r2SCAN with spin-orbit coupling run on trigonal Zn₄PbTe₅ (space group P3m1) finished: VBM k-linear spin-splitting strength (r2SCAN+SOC) = 0.90 eV Å, ΔE_valley (VBM, r2SCAN) = 0.000 meV
r2SCAN meta-GGA run on trigonal ZrMg₃N (space group P3m1) finished: α²F-weighted log-average phonon energy from r2SCAN = 21.7 meV, λep⟨(ħω)²⟩ with the r²SCAN functional = 149 meV²
r2SCAN+rVV10 run on rhombohedral SrNH (space group R3m) finished: theoretical density = 4.14 g/cm^3, decomposition energy (negative if stable) = 32 meV atom⁻¹, cohesive energy per atom = 3.87 eV/atom
DFT (PBEsol) run on cubic AlY₃ (space group Pm-3m) finished: volume = 26.2 Å3/atom